Q: What does PBEsol give for Si: the Si(001) surface with 1 Cl, 1 P and 4 H added, structure f99172?
A: The relative energy (starting structure = 0) is -1.06 eV.

Q: What does PBEsol give for SiO2: α-quartz with 2 N and 1 O added, structure beb13a?
A: The relative energy (starting structure = 0) is -1.13 eV.

Task: estimate the PBEsol result for SiC: 4H-SiC with 2 N and 1 O added, and 1 C and 1 Si removed, in charge state −1, structure 45a6e5.
Answer: relative energy (starting structure = 0) -0.30 eV

Task: estimate the PBEsol result for ZrO2: monoclinic ZrO2 with 1 Nb added, and 1 O and 1 Zr removed, in charge state +1, structure 58686c.
Answer: relative energy (starting structure = 0) -0.13 eV